DFT results

At the hybrid DFT (HSE06) level, Y<sub>5</sub>IrRhO<sub>12</sub> (C2) (remark: doubtful) shows a largest local magnetic moment (spin contribution) of 1.195 Bohr magnetons. At the DFT (r2SCAN) level, a (11-20) slab of Mo<sub>2</sub>Ru<sub>4</sub>CuAl (R-3m) (4.3-Å-thick slab) shows an E<sub>surf</sub> of 2.56 J/m^2. According to r2SCAN+rVV10, I substituting for S (site 3 of 7) in TaW3S7Te (P1) (1 in 14) (remark: doubtful: it includes the strain energy of another functional's geometry) has a substitutional energy of 0.87 eV. According to hybrid DFT (HSE06), a (110) slab of Sc<sub>2</sub>RuCo (P4/mmm) (4.4-Å-thick slab) has a workfunction of 3.44 eV. According to DFT (LDA), a neutral vacancy on the Sc sublattice (V<sub>Sc</sub>) (site 1 of 3) in Sc<sub>3</sub>ZrO<sub>6</sub> (P2<sub>1</sub>/m) (40-atom supercell, referenced to the pure elements) (remark: doubtful: it includes the strain energy of another functional's geometry) has a ΔE<sub>f</sub> of 4.31 eV. At the hybrid DFT (HSE06) level, a W substitutional on Sc (W<sub>Sc</sub>) in Sc<sub>6</sub>Si<sub>2</sub>C (Fm-3m) (1 of 24 replaced) shows a substitutional energy of 1.48 eV. At the hybrid DFT (HSE06) level, Cd<sub>2</sub>Hg<sub>2</sub>Zn<sub>3</sub>Te<sub>7</sub> (Cm) shows a theoretical largest gap near E<sub>F</sub> of 0.995 eV and a theoretical electronic gap between occupied and empty levels of 0.995 eV. According to HLE17, a neutral vacancy on the F sublattice (V<sub>F</sub>) in AsOF (Pna2<sub>1</sub>) (supercell of 24 atoms) has a M<sub>tot</sub> per cell of 1.039 Bohr magnetons and a largest local magnetic moment (spin contribution) of 0.467 Bohr magnetons. At the TPSS level, Cs3K2LiBi2 (R-3m) shows an average volume per atom of 45.2 Å3/atom. According to hybrid DFT (HSE06), a (100) slab of La<sub>2</sub>Ag<sub>2</sub>O<sub>5</sub> (C2/m) (18.4-Å-thick slab) (remark: doubtful: it includes the strain energy of another functional's geometry) has an E<sub>surf</sub> of 0.62 J/m^2. At the DFT (PBEsol) level, a (100) slab of KPbF<sub>2</sub>Br (Cmcm) (8.9-Å-thick slab) shows an EA of 2.25 eV. According to DFT (PBEsol), a Ga substitutional on Sn (Ga<sub>Sn</sub>) (3-fold site) in SnSTe (R3m) (1 of 8 replaced) has a mean density of states in a window of roughly ±0.4 eV centred on E<sub>F</sub> of 0.384 states/eV per atom.